First-principles data

At the G₀W₀@r2SCAN + r2SCAN relaxation energies level, an interstitial Pd atom in cubic Sc2O3 (Ia-3) (remark: a lower state may be missing; less sure for a partly filled d or f shell; an unsure finite-size correction; the host's gap may be too narrow; not converged with the cell's size; not checked against measurements) shows a trap level Et − Ev (4+/3+) of 1.05 eV.
At the PBE0-D3(BJ)//ωB97X-D3(BJ) level, the gas-phase protolysis Ti(OH)F3 + H2O → Ti(OH)2F2 + HF (remark: the same calculation in ωB97M-V missed its lab check on activation energies; the saddle lies below the separated products) shows an enthalpy barrier at 298 K with respect to the free reactants on the singlet potential energy surface of 29.7 kJ/mol.
At the LAK on r2SCAN geometries level, a Ga atom (bonded to 5 O; 3.33 Å from the defect) at interstitial H (charge +1; as a hydroxyl; nearest metals Ga at 2.4 Å, Ga at 2.5 Å, In at 3.0 Å, Ga at 3.2 Å and Ga at 3.3 Å) in non-crystalline In-Ga oxide of metal composition In:Ga = 1:2 (remark: such values missed their lab check; a learned potential made the glass; includes a lasting rearrangement of the glass) shows a ⁷¹Ga quadrupolar coupling constant C_Q of 17.1 MHz.
At the HSE06 on r2SCAN geometries level, an O atom (bonded to 4 In; 3.85 Å from the defect) at interstitial H (charge +1; as a hydroxyl; nearest metals Zn at 2.5 Å, In at 2.6 Å, In at 2.6 Å, In at 3.3 Å and Zn at 3.4 Å) in In-Ga-Zn oxide (amorphous, 4:1:1 metal atomic ratio) (remark: such values missed their lab check; a learned potential made the glass) shows a NQCC C_Q for ¹⁷O of -3.24 MHz.
According to r2SCAN, NbN (Fm-3m) (under a constant hydrostatic pressure of 4 GPa, in shear on (110) along [1-10], other stresses relaxed, stress and strain counted from the hydrostatic state) (remark: in r2SCAN the structure is unstable, or nearly so, even before it's strained) has a d_min(Nb–N) at peak stress (neighbor pairs of the unstrained lattice) of 2.09 angstrom and a maximum Nb–N bond length at peak stress (bonds as defined in the unstrained crystal) of 2.46 angstrom.
At the r2SCAN level, a Ta dopant on an Al site in alpha-Al2O3 (net spin 3 μB at charge -1 and 2 μB at charge -2) (remark: one vibration describes it poorly; such barriers missed their lab check, and real ones can be far lower) shows a ΔEb for electron capture, q = -1 (classical, from potential energy curves along the configuration coordinate) of 1.08 eV.
According to RPBE//r2SCAN+rVV10, the etch step (*NH)2(*O)SiF + HF(g) + HF(g) → (*NH)2SiF2 + *OH + HF(g) (HF breaking the Si-O back bond, with a second HF as the proton's relay; NH in place of two of the site's O neighbours) on single-silanol-terminated (101) surface of α-cristobalite SiO2 with a hydroxyl density of 4.9 nm⁻² (1.63 nm² cell) (remark: not checked against measurements) has a co-adsorption energy of the two reactant molecules (negative if bound) of -0.76 eV, a relative energy of the separated products (separated reactants = 0) of 0.18 eV, a rxn energy (sep. reactants → sep. products, best site found) of 0.09 eV and an E(adsorbed products) − E(separated reactants) of -0.04 eV.
According to LAK on r2SCAN geometries, F-doped MgZnO2 (Pmc2₁), 3.12% F_O, 1.3×10²¹ cm⁻³ (ordered alloy, periodic array of neutral dopants, site beside 2 Mg and 2 Zn, at the undoped r2SCAN lattice, site symmetry m, no spin-orbit coupling) (remark: not checked against measurements; another form is close in energy, and other methods may prefer it) has an electron Fermi energy referenced to the conduction band edge of 1.053 eV.